First-principles data

When rhombohedral VReCl6 (space group R3, #146) is calculated with r2SCAN+rVV10, the density is 4.19 g/cm³ and the cohesive energy is 3.88 eV/atom.
When hexagonal KZnSb (space group P63/mmc, #194) is calculated with GGA-PBE, the density is 3.87 g/cm³ and the cohesive energy is 1.97 eV/atom.
When trigonal CaBe2As2 (space group P-3m1, #164) is calculated with GGA-PBE, the density is 3.88 g/cm³, the energy above competing phases is -130 meV/atom and the cohesive energy is 3.68 eV/atom.
When CaPtGe (space group Pnma) is calculated with r2SCAN meta-GGA, the density is 8.69 g/cm³, the energy above competing phases is -19 meV/atom, the cohesive energy is 4.86 eV/atom and the states at Fermi level is 0.41 per eV per atom.